DFT results

Y$_{2}$PBr$_{2}$Cl in P4/mmm, #123
functional: DFT (PBEsol)
mass per unit volume: 4.050 g/cm³
mean nearest-neighbour (NN) spacing: 2.746 Å
a: 5.477 Å
c-axis lattice parameter: 5.522 Å
average distance d$_{avg}$ from Cl to the 2 nearest atoms: 2.739 Å
average distance d$_{avg}$ from Br to the 2 nearest atoms: 2.761 Å